First-principles data

Ni₂SSe₂ in R-3m, at 6 GPa; HSE06; calculated band gap Eg 0.00 eV
Al₅GaInP₇ in R3m, under biaxial strain of +2% in the (0001) plane; HSE06; calculated band gap Eg 1.97 eV
Zn₂CdMgTe₄ in P3m1; LDA; calculated band gap Eg 0.86 eV
C₇H₈N₄S in P2₁, at 2 GPa; GLLB-SC; calculated band gap Eg 3.77 eV
SnCdTlKSe₄ in I222, fixed KTlCdSnTe₄ cell; OFR2; calculated band gap Eg 1.97 eV
rubidium tribromoplumbate in R-3c; r²SCAN-L; calculated band gap Eg 2.50 eV
LiNaK₄B₂P₄ in Cm, at 2 GPa; r²SCANh; calculated band gap Eg 2.66 eV
Ga₄Ta₂Sc in I4/mmm, under biaxial strain of -0.75% in the (001) plane; PBEsol; calculated band gap Eg 0.00 eV
Cr3Ge in Fm-3m; WC (remark: doubtful); calculated band gap Eg 0.00 eV; vs observed: Cr3Ge (A15, Pm-3n): band gap = 0 eV (a metal, no gap)
Pb₃Mg₂SSe₄ in R3m; GW (G0W0@r²SCAN); calculated band gap Eg 1.37 eV
beta-niobium hemicarbide; PBEsol+DMFT; calculated band gap Eg 0.00 eV; vs observed: NbC0.5 (alloy, orthorhombic): band gap = 0 eV (a metal, no gap)
Fe4Pd3Ni in I4/mmm; SOGGA11; calculated band gap Eg 0.00 eV
hexagonal vanadium disilicide; HSE06; calculated band gap Eg 0.00 eV; vs observed: band gap = 0 eV (a metal, no gap)
C₄H₆N₂Te₂Pb in Pmmn, at 1 GPa; DD-r²SCANH+SOC; calculated band gap Eg 3.22 eV
ordered BaSe₀.₈Te₀.₂ in I4/m, fixed Sr₅Se₄Te cell; HSE06; calculated band gap Eg 2.26 eV
AuSrAs in P-6m2, under biaxial strain of -1.2% in the (0001) plane; HSE03+SOC; calculated band gap Eg 0.00 eV
SnTl2GeP4 in Fmm2; WC; calculated band gap Eg 0.00 eV
C₈H₂₆Al₂N₄ in P-1, at 3 GPa; GW (G0W0@r²SCAN); calculated band gap Eg 6.17 eV
strontium molybdate(VI) in I4₁/a, at 16 GPa; HSE06; calculated band gap Eg 5.36 eV
AlBi₂S₄I in C2/m, under biaxial strain of -2% in the (001) plane; SCAN; calculated band gap Eg 1.38 eV
carbon ditelluride in P4₂/mnm; M08-SO; calculated band gap Eg 2.62 eV
Hf2PtS2Se4 in Cm, +2% uniaxial strain along [001]; evGW0@r²SCAN; calculated band gap Eg 1.76 eV
Zr₂HfS₆ in P-31m, fixed HfTi₂S₆ cell; evGW0@r²SCAN; calculated band gap Eg 1.19 eV
cubic Laves phase Co₂Ti; HSE06; calculated band gap Eg 0.00 eV
SnY₂Te₄ in Cm; GLLB-SC; calculated band gap Eg 1.35 eV
TaC₂ in P6/mmm; MS1; calculated band gap Eg 0.00 eV
HfZnSe₃ in R-3, at 6 GPa; LDA+U; calculated band gap Eg 0.48 eV
MoTi₃Si₄ in Pm, under biaxial strain of -1.5% in the (001) plane; OFR2; calculated band gap Eg 0.00 eV
LiZrNiIn in P4222; r2SCAN; calculated band gap Eg 0.00 eV
moly disulfide in P-6m2, under biaxial strain of +3% in the (0001) plane; HSE06+D3; calculated band gap Eg 1.03 eV
Be₂Sn₃Se₄Te in R3m, fixed Cd₃Be₂Se₄Te cell; HSE06; calculated band gap Eg 0.00 eV
Ga₃N₂As in R3, at 4.5 GPa; WC; calculated band gap Eg 0.00 eV